[r2SCAN] Ti2N [P42/mnm], sulfur hopping between interstitial positions, S substitutional on a N site by kick-out in the ground state, highest saddle of [001] migration, S coordinated by 8 Ti + 4 N: nearest S–Ti separation = 2.24 Å, nearest S–N separation = 2.70 Å, distance from S to the nearest ideal Ti lattice site = 1.93 Å, S hop length = 1.51 Å